{"compound": "Mg12Ni23VO36", "space_group": "Cm", "method": "r²SCAN+U", "magnetic moment [μB per atom]": 0.01}
{"compound": "CuSi2P3", "space_group": "Cmc21", "method": "DFT-r2SCAN", "magnetic moment [μB per atom]": 0.00}
{"compound": "zinc-blende cobalt(II) selenide", "method": "r²SCAN+rVV10", "magnetic moment [μB per atom]": 0.00}
{"compound": "CsNaO", "space_group": "R-3m", "method": "r²SCAN+rVV10", "magnetic moment [μB per atom]": 0.00}
{"compound": "InZrN2", "space_group": "R-3m", "method": "DFT-r2SCAN", "magnetic moment [μB per atom]": 0.00}
{"compound": "Pa2GeSe", "space_group": "I4_1/amd", "method": "r²SCAN+rVV10", "magnetic moment [μB per atom]": 0.00}
{"compound": "ZrPt8Be4", "space_group": "I4/mmm", "method": "DFT-r2SCAN", "magnetic moment [μB per atom]": 0.00}
{"compound": "Mg2Ni3O6", "space_group": "C2/m", "method": "DFT-HSE06", "remark": "the magnetic order is undecided", "magnetic moment [μB per atom]": 0.00}
{"compound": "Ag16RhB15O32", "space_group": "P1", "method": "r²SCANh", "remark": "the magnetic order is undecided", "magnetic moment [μB per atom]": 0.03}
{"compound": "Ni48Ag13Ge17", "space_group": "P3", "method": "DFT-r2SCAN", "remark": "the magnetic order is undecided", "magnetic moment [μB per atom]": 0.02}
{"compound": "NaCo2ThN2", "space_group": "P-4m2", "method": "DFT-r2SCAN", "magnetic moment [μB per atom]": 0.00}
{"compound": "AgMgCl3", "space_group": "R-3", "method": "r²SCAN+rVV10", "magnetic moment [μB per atom]": 0.00}
{"compound": "Cu3Fe3Ga2Se8", "space_group": "P-4", "method": "DFT-r2SCAN", "magnetic moment [μB per atom]": 0.00}
{"compound": "KPt6Si4", "space_group": "P6/mmm", "method": "DFT-r2SCAN", "magnetic moment [μB per atom]": 0.00}
{"compound": "Nd2(C2H10N2)(SO4)4", "space_group": "P-1", "method": "r²SCAN+D4", "remark": "4f moments left out", "magnetic moment [μB per atom]": 0.00}
{"compound": "SrBiO3", "space_group": "P2_1/c", "method": "DFT-r2SCAN", "magnetic moment [μB per atom]": 0.00}
{"compound": "AgHg", "space_group": "Pmma", "method": "DFT-PBEsol", "magnetic moment [μB per atom]": 0.00}
{"compound": "Sb2SiO5", "space_group": "Cmc2_1", "method": "DFT-HSE06", "magnetic moment [μB per atom]": 0.00}
{"compound": "Ba9Sc2Si6O24", "space_group": "R-3", "method": "DFT-r2SCAN", "magnetic moment [μB per atom]": 0.00}
{"compound": "Ba2BiRuO6", "space_group": "P6_3/mmc", "method": "DFT-r2SCAN", "magnetic moment [μB per atom]": 0.00}
{"compound": "magnesium niobate", "space_group": "C2/m", "method": "DFT-PBEsol", "magnetic moment [μB per atom]": 0.00}
{"compound": "VMo7PdAu3", "space_group": "P42mc", "method": "DFT-r2SCAN", "remark": "the magnetic order is undecided", "magnetic moment [μB per atom]": 0.00}
{"compound": "Fe3Sb", "space_group": "Pm-3n", "method": "DFT-r2SCAN", "magnetic moment [μB per atom]": 1.97}
{"compound": "VIr2Pt6", "space_group": "P-31m", "method": "DFT-r2SCAN", "magnetic moment [μB per atom]": 0.00}
{"compound": "clathrate-I germanium", "method": "DFT-r2SCAN", "magnetic moment [μB per atom]": 0.00}
{"compound": "Na3TaSe4", "space_group": "I-43m", "method": "r²SCAN+rVV10", "magnetic moment [μB per atom]": 0.00}
{"compound": "Hf8CdAl2PbN5", "space_group": "P3m1", "method": "DFT-PBEsol", "magnetic moment [μB per atom]": 0.00}
{"compound": "LiSr3AlSb2Se2", "space_group": "R3m", "method": "r²SCAN+rVV10", "magnetic moment [μB per atom]": 0.00}
{"compound": "ordered Ba0.5Sr1.5Hf0.5Ti0.5O4", "space_group": "Amm2", "method": "DFT-r2SCAN", "magnetic moment [μB per atom]": 0.00}
{"compound": "Ba7Ag8C32", "space_group": "Pmmm", "method": "r²SCAN+rVV10", "magnetic moment [μB per atom]": 0.00}
{"compound": "VFePt2", "space_group": "P4/mmm", "method": "DFT-r2SCAN", "magnetic moment [μB per atom]": 0.24}
{"compound": "Li12SiCl16", "space_group": "I-43m", "method": "DFT-r2SCAN", "magnetic moment [μB per atom]": 0.00}